amorphous In-Ga oxide (In:Ga = 3:1), O atom (bonded to 3 In; 3.74 Å from the defect) at interstitial H (charge -1; as a hydroxyl; nearest metals Ga at 2.5 Å, Ga at 2.5 Å, In at 2.5 Å, In at 2.6 Å and In at 2.7 Å)
functional: r²SCAN
remark: such values missed their lab check; a learned potential made the glass; metals trap two of the electrons, and in HSE06 such forms are almost never as stable as charge +1
¹⁷O quadrupole coupling constant (C_Q): -3.37 MHz
asymmetry parameter of the nuclear quadrupole interaction: 0.89

amorphous In-Ga-Zn-O (In:Ga:Zn = 5:1:3), O atom (bonded to 3 In and 1 Zn at 2.08 to 2.23 Å), melt-quench model no. 1, without defects
functional: HSE06 on r2SCAN geometries
remark: such values missed their lab check; a learned potential made the glass
¹⁷O quadrupole coupling constant (C_Q): -3.83 MHz

low-density a-InGaZnO4 (ρ = 5.24 g/cm³), O atom (bonded to 1 In, 1 Ga and 1 Zn; 3.69 Å from the defect) at interstitial H (charge -1; as H on metal; nearest metals In at 1.8 Å, In at 2.9 Å, Zn at 3.3 Å, In at 3.4 Å and Zn at 3.5 Å)
functional: HSE06 on r2SCAN geometries
remark: such values missed their lab check; a learned potential made the glass; usually not the lowest form at this charge
¹⁷O quadrupole coupling constant (C_Q): 4.65 MHz

amorphous In-Ga-Zn-O (In:Ga:Zn = 1:3:6), O atom (bonded to 1 In, 1 Ga and 1 Zn; 3.08 Å from the defect) at interstitial H (charge +1; as a hydroxyl; nearest metals Ga at 2.4 Å, In at 2.6 Å, In at 2.6 Å, Zn at 2.7 Å and Zn at 2.9 Å)
functional: r²SCAN
remark: such values missed their lab check; a learned potential made the glass
¹⁷O quadrupole coupling constant (C_Q): 5.08 MHz
asymmetry parameter of the nuclear quadrupole interaction: 0.46

amorphous Ga-Zn mixed oxide with a molar Ga-to-Zn ratio of 1:2, O atom (bonded to 1 Ga and 2 Zn; to 2 Ga and 2 Zn without the defect; 3.70 Å from the defect) at interstitial H (charge -1; as a hydroxyl; nearest metals Ga at 2.3 Å, Zn at 2.3 Å, Zn at 2.4 Å, Zn at 2.6 Å and Zn at 2.7 Å)
functional: LAK on r2SCAN geometries
remark: such values missed their lab check; a learned potential made the glass; metals trap two of the electrons, and in HSE06 such forms are almost never as stable as charge +1; includes a lasting rearrangement of the glass
¹⁷O quadrupole coupling constant (C_Q): 3.03 MHz

amorphous In-Zn oxide (In:Zn = 2:1), O atom (bonded to 3 In and 1 Zn; 2.67 Å from the defect) at interstitial H (charge -1; as H on metal; nearest metals In at 1.8 Å, In at 2.1 Å, In at 2.7 Å, Zn at 3.1 Å and Zn at 3.4 Å)
functional: r²SCAN
remark: such values missed their lab check; a learned potential made the glass; usually not the lowest form at this charge
¹⁷O quadrupole coupling constant (C_Q): 2.90 MHz
asymmetry parameter of the nuclear quadrupole interaction: 0.88

amorphous In-Ga-Zn-O (In:Ga:Zn = 1:4:1), O atom (bonded to 1 In and 2 Ga; 3.24 Å from the defect) at an O vacancy (charge 0; the missing O was bonded to 1 In and 2 Ga; nearest metals Ga at 1.3 Å, Ga at 1.7 Å, In at 2.5 Å, Ga at 3.1 Å and Ga at 3.4 Å)
functional: HSE06 on r2SCAN geometries
remark: such values missed their lab check; a learned potential made the glass
¹⁷O quadrupole coupling constant (C_Q): 4.99 MHz

amorphous Ga-Zn oxide (Ga:Zn = 5:1), O atom (bonded to 2 Ga and 2 Zn; 2.83 Å from the defect) at an O vacancy holding one H (charge +1; as H on metal; the missing O was bonded to 3 Ga; nearest metals Ga at 2.0 Å, Ga at 2.4 Å, Ga at 2.5 Å, Ga at 3.1 Å and Zn at 3.5 Å)
functional: r²SCAN
remark: such values missed their lab check; a learned potential made the glass
¹⁷O quadrupole coupling constant (C_Q): -3.44 MHz
asymmetry parameter of the nuclear quadrupole interaction: 0.51

amorphous In-Ga-Zn-O (In:Ga:Zn = 2:1:2), O atom (bonded to 3 In; to 3 In and 1 Zn without the defect; 3.50 Å from the defect) at interstitial H (charge -1; as a hydroxyl; nearest metals Zn at 2.3 Å, Zn at 2.4 Å, In at 2.5 Å, In at 2.7 Å and In at 3.3 Å)
functional: r²SCAN
remark: such values missed their lab check; a learned potential made the glass; metals trap two of the electrons, and in HSE06 such forms are almost never as stable as charge +1; includes a lasting rearrangement of the glass
¹⁷O quadrupole coupling constant (C_Q): 4.74 MHz
asymmetry parameter of the nuclear quadrupole interaction: 0.30

amorphous In-Ga-Zn-O (In:Ga:Zn = 1:3:2), O atom (bonded to 3 Ga; 3.29 Å from the defect) at interstitial H (charge -1; as a hydroxyl; nearest metals Ga at 2.5 Å, Zn at 2.5 Å, Ga at 2.6 Å, In at 3.0 Å and Zn at 3.4 Å)
functional: HSE06 on r2SCAN geometries
remark: such values missed their lab check; a learned potential made the glass; metals trap two of the electrons, and in HSE06 such forms are almost never as stable as charge +1
¹⁷O quadrupole coupling constant (C_Q): 6.07 MHz

amorphous In-Ga mixed oxide with a molar In-to-Ga ratio of 1:1, O atom (bonded to 1 In and 2 Ga; 3.15 Å from the defect) at interstitial H (charge +1; as a hydroxyl; nearest metals Ga at 2.4 Å, In at 2.7 Å, In at 2.8 Å, Ga at 3.1 Å and Ga at 3.3 Å)
functional: LAK on r2SCAN geometries
remark: such values missed their lab check; a learned potential made the glass
¹⁷O quadrupole coupling constant (C_Q): 5.20 MHz

amorphous In-Ga-Zn-O (In:Ga:Zn = 1:1:4), O atom (bonded to 4 Zn; 3.23 Å from the defect) at an O vacancy (charge 0; the missing O was bonded to 4 Zn; nearest metals Zn at 1.5 Å, Zn at 1.8 Å, Zn at 1.9 Å, Zn at 3.2 Å and Zn at 3.3 Å)
functional: r²SCAN
remark: such values missed their lab check; a learned potential made the glass
¹⁷O quadrupole coupling constant (C_Q): -1.85 MHz
asymmetry parameter of the nuclear quadrupole interaction: 0.77

amorphous In-Ga-Zn-O (In:Ga:Zn = 4:1:1), O atom (bonded to 2 In, 1 Ga and 1 Zn; 2.91 Å from the defect) at interstitial H (charge +1; as a hydroxyl; nearest metals Ga at 2.4 Å, In at 2.6 Å, In at 2.6 Å, In at 2.9 Å and Ga at 3.2 Å)
functional: HSE06 on r2SCAN geometries
remark: such values missed their lab check; a learned potential made the glass; the sign means little, as η is near 1
¹⁷O quadrupole coupling constant (C_Q): -4.48 MHz

amorphous In-Ga-Zn-O (In:Ga:Zn = 3:1:1), O atom (bonded to 4 In at 2.10 to 2.35 Å), melt-quench model no. 2, without defects
functional: HSE06 on r2SCAN geometries
remark: such values missed their lab check; a learned potential made the glass
¹⁷O quadrupole coupling constant (C_Q): 3.28 MHz

amorphous In-Zn mixed oxide with a molar In-to-Zn ratio of 1:3, O atom (bonded to 4 Zn; to 1 In and 3 Zn without the defect; 3.00 Å from the defect) at an O vacancy (charge 0; the missing O was bonded to 1 In and 3 Zn; nearest metals In at 1.7 Å, Zn at 1.8 Å, Zn at 1.9 Å, Zn at 2.3 Å and Zn at 3.4 Å)
functional: HSE06 on r2SCAN geometries
remark: such values missed their lab check; a learned potential made the glass
¹⁷O quadrupole coupling constant (C_Q): -2.66 MHz

a-Ga2O3, O atom (bonded to 3 Ga; 2.77 Å from the defect) (the lower in coupling of 2 such) at an O vacancy holding one H (charge +1; as H on metal; the missing O was bonded to 4 Ga; nearest metals Ga at 1.8 Å, Ga at 2.1 Å, Ga at 2.2 Å, Ga at 2.3 Å and Ga at 3.4 Å)
functional: LAK on r2SCAN geometries
remark: such values missed their lab check; a learned potential made the glass; the sign means little, as η is near 1
¹⁷O quadrupole coupling constant (C_Q): -4.02 MHz

amorphous In-Ga-Zn-O (In:Ga:Zn = 1:2:1), O atom (bonded to 2 In and 1 Ga; 3.81 Å from the defect) (the lower in coupling of 2 such) at an O vacancy holding two H (charge 0; as two H on metals; the missing O was bonded to 3 In; nearest metals In at 2.1 Å, In at 2.1 Å, In at 2.1 Å, Ga at 3.2 Å and Zn at 3.7 Å)
functional: HSE06 on r2SCAN geometries
remark: such values missed their lab check; a learned potential made the glass
¹⁷O quadrupole coupling constant (C_Q): 4.50 MHz

amorphous Ga-Zn mixed oxide with a molar Ga-to-Zn ratio of 1:1, O atom (bonded to 2 Ga and 1 Zn at 1.85 to 2.05 Å), melt-quench model no. 2, without defects
functional: r²SCAN
remark: such values missed their lab check; a learned potential made the glass
¹⁷O quadrupole coupling constant (C_Q): 5.49 MHz
asymmetry parameter of the nuclear quadrupole interaction: 0.33

amorphous In-Ga-Zn-O (In:Ga:Zn = 1:1:2), O atom (bonded to 1 In and 2 Ga; 2.73 Å from the defect) at an O vacancy holding one H (charge +1; as H on metal; the missing O was bonded to 2 Ga and 1 Zn; nearest metals Ga at 1.7 Å, Ga at 1.9 Å, Zn at 2.0 Å, In at 3.2 Å and Zn at 3.4 Å)
functional: LAK on r2SCAN geometries
remark: such values missed their lab check; a learned potential made the glass
¹⁷O quadrupole coupling constant (C_Q): 5.87 MHz

amorphous In-Zn mixed oxide with a molar In-to-Zn ratio of 1:1, O atom (bonded to 1 In and 2 Zn at 1.94 to 2.08 Å), melt-quench model no. 2, without defects
functional: r2SCAN with semicore states
remark: such values missed their lab check; a learned potential made the glass
¹⁷O quadrupole coupling constant (C_Q): 3.30 MHz

a-In2O3, O atom (bonded to 3 In; 1.84 Å from the defect) at interstitial H (charge +1; as a hydroxyl; nearest metals In at 2.7 Å, In at 2.7 Å, In at 2.8 Å, In at 3.1 Å and In at 3.3 Å)
functional: r²SCAN
remark: such values missed their lab check; a learned potential made the glass; includes a lasting rearrangement of the glass
¹⁷O quadrupole coupling constant (C_Q): -4.05 MHz
asymmetry parameter of the nuclear quadrupole interaction: 0.67

amorphous In-Ga mixed oxide with a molar In-to-Ga ratio of 1:5, O atom (bonded to 2 In and 1 Ga; 3.10 Å from the defect) at interstitial H (charge +1; as a hydroxyl; nearest metals Ga at 2.3 Å, Ga at 2.4 Å, Ga at 2.5 Å, Ga at 2.8 Å and Ga at 3.4 Å)
functional: HSE06 on r2SCAN geometries
remark: such values missed their lab check; a learned potential made the glass; includes a lasting rearrangement of the glass
¹⁷O quadrupole coupling constant (C_Q): 3.94 MHz

amorphous In-Ga-Zn-O (In:Ga:Zn = 2:2:1), O atom (bonded to 2 In and 1 Ga; 3.74 Å from the defect) at interstitial H (charge -1; as H on metal; nearest metals In at 1.9 Å, In at 1.9 Å, Zn at 3.0 Å, Ga at 3.3 Å and In at 3.4 Å)
functional: LAK on r2SCAN geometries
remark: such values missed their lab check; a learned potential made the glass; usually not the lowest form at this charge
¹⁷O quadrupole coupling constant (C_Q): 3.68 MHz

amorphous In-Ga-Zn-O (In:Ga:Zn = 2:1:1), O atom (bonded to 2 In and 2 Zn; 2.62 Å from the defect) at an O vacancy holding one H (charge +1; as H on metal; the missing O was bonded to 1 In, 1 Ga and 2 Zn; nearest metals In at 1.9 Å, Zn at 2.0 Å, Zn at 2.1 Å, Ga at 2.2 Å and Ga at 3.6 Å)
functional: r²SCAN
remark: such values missed their lab check; a learned potential made the glass
¹⁷O quadrupole coupling constant (C_Q): -2.38 MHz
asymmetry parameter of the nuclear quadrupole interaction: 0.60

amorphous In-Ga-Zn-O (In:Ga:Zn = 10:1:1), O atom (bonded to 2 In and 1 Ga; 1.75 Å from the defect) at interstitial H (charge +1; as a hydroxyl; nearest metals Ga at 2.4 Å, In at 2.6 Å, In at 2.9 Å, In at 3.1 Å and In at 3.3 Å)
functional: r²SCAN
remark: such values missed their lab check; a learned potential made the glass; includes a lasting rearrangement of the glass; the sign means little, as η is near 1
¹⁷O quadrupole coupling constant (C_Q): -3.06 MHz
asymmetry parameter of the nuclear quadrupole interaction: 0.92